Task: estimate the LC-ωPBE-D3(BJ)/SMD//B3LYP-D4 result for hydrolytic Si–Cl scission in SiCl<sub>3</sub>-Cl by H<sub>3</sub>O⁺ under acidic aqueous conditions (3 added explicit waters, c(etchant) = 1 mol/L, along the associative path) (remark: this method missed its lab check; probably too high, as the hydronium must stay beside the bond).
Answer: free energy of activation ΔG<sub>act</sub> (25 °C, max. rise from reactants or any prior minimum) 84.3 kJ/mol and log10(k<sub>Eyring</sub>/s⁻¹) per bond at 25 °C with 1 mol/L etchant -2.0

Q: What does ωB97M-V/SMD//B3LYP-D4 give for the aqueous cleavage of the Si-Si bond of Si(OH)2-Si on an edge of a ten-atom cage cut from silicon and capped with H, as on a (100) face (a cluster model of silicon) by F⁻ (3 further explicit waters, etchant at 1 mol/L, associative path) (remark: this method missed its lab check)?
A: The free energy of activation ΔG<sub>act</sub> (25 °C, max. rise from reactants or any prior minimum) is 33.2 kJ/mol, the log10(k<sub>Eyring</sub>/s⁻¹) per bond at 25 °C with 1 mol/L etchant is 7.0 and the log k<sub>2</sub> (Eyring, per bond, k<sub>2</sub> in M⁻¹ s⁻¹, 25 °C, infinite dilution) is 7.0.

Q: What does ωB97M-V/C-PCM//B3LYP-D4 give for the aqueous cleavage of the Si-Si bond of SiH2-Si on an edge of a ten-atom cage cut from silicon and capped with H, as on a (100) face (a cluster model of silicon) by water (3 further explicit waters, in pure water, an alternative to the lowest path found, associative path) (remark: this method missed its lab check; rough, as a constrained structure stands in for a saddle)?
A: The free energy of activation ΔG<sub>act</sub> (25 °C, max. rise from reactants or any prior minimum) is 138.9 kJ/mol.

Q: What does ωB97M-V/SMD//B3LYP-D4 give for Sn–O bond cleavage in Sn(OH)<sub>3</sub>-OSn(OH)<sub>3</sub> (a cluster model of SnO<sub>2</sub>) by F⁻ in aqueous solution (pathway with the entering group first bound to the metal, at 1 M etchant with 4 more explicit waters) (remark: this method missed its lab check; the metal has fewer neighbors than in many solids, so may react far more easily than its film; the metal may hold too few waters; ωB97M-V's barriers on metals are below measured ones; forms with a further bridge, which can be much lower, were left out)?
A: The free energy of activation ΔG<sub>act</sub> (25 °C, max. rise from reactants or any prior minimum) is 48.8 kJ/mol and the log10(k<sub>Eyring</sub>/s⁻¹) per bond at 25 °C with 1 mol/L etchant is 4.2.

Task: estimate the ωB97M-V/SMD//B3LYP-D4 result for Si-O cleavage by aqueous HF/H<sub>3</sub>PO<sub>4</sub> in a SiF<sub>3</sub>-OSiH<sub>3</sub> cluster representing SiO<sub>2</sub> (reactants plus 3 explicit H2O, preformed etchant complex conc. 1 M, associative mechanism) (remark: this method missed its lab check).
Answer: free energy of activation ΔG<sub>act</sub> (25 °C, max. rise from reactants or any prior minimum) 37.3 kJ/mol and decadic logarithm of the Eyring–Polanyi rate per bond in s⁻¹ at 25 °C with the pre-formed etchant complex at 1 mol dm⁻³ 6.3

Q: What does ωB97M-V/SMD//B3LYP-D4 give for In-O bond breaking by HF(aq) in In<sub>2</sub>O<sub>3</sub> modeled as an InF<sub>2</sub>(H<sub>2</sub>O)-OIn(OH)<sub>2</sub>(H<sub>2</sub>O) cluster (pathway with the entering group first bound to the metal, at 1 M etchant with 3 more explicit waters) (remark: this method missed its lab check; the metal has fewer neighbors than in many solids, so may react far more easily than its film; the metal may hold too few waters; ωB97M-V's barriers on metals are below measured ones; forms with a further bridge, which can be much lower, were left out)?
A: The free energy of activation ΔG<sub>act</sub> (25 °C, max. rise from reactants or any prior minimum) is 51.1 kJ/mol and the log10(k<sub>Eyring</sub>/s⁻¹) per bond at 25 °C with 1 mol/L etchant is 3.8.

Task: estimate the ωB97M-V/SMD//B3LYP-D4 result for Si-N bond breaking by HF(aq) in SiCN modeled as a Si(CH<sub>3</sub>)(NH<sub>2</sub>)<sub>2</sub>-NHSiH<sub>3</sub> cluster (1 M etchant, 3 more waters treated explicitly, associative channel, distinct from the lowest-lying path found) (remark: this method missed its lab check; ωB97M-V's Si-N barriers are far below those from measured etch rates).
Answer: free energy of activation ΔG<sub>act</sub> (25 °C, max. rise from reactants or any prior minimum) 66.3 kJ/mol

Task: estimate the ωB97M-V/SMD//B3LYP-D4 result for Ge-Si bond breaking by H<sub>3</sub>PO<sub>4</sub>(aq) in SiGe modeled as a GeH<sub>2</sub>(SiH<sub>3</sub>)-SiH<sub>3</sub> cluster (adduct-free direct pathway, 1 M etchant, 3 added explicit waters) (remark: this method missed its lab check; ωB97M-V's barriers for Ge and SiGe are far above those from measured etch rates).
Answer: free energy of activation ΔG<sub>act</sub> (25 °C, max. rise from reactants or any prior minimum) 186.0 kJ/mol, log10(k<sub>Eyring</sub>/s⁻¹) per bond at 25 °C with 1 mol/L etchant -19.8 and log k<sub>2</sub> (Eyring, per bond, k<sub>2</sub> in M⁻¹ s⁻¹, 25 °C, infinite dilution) -19.8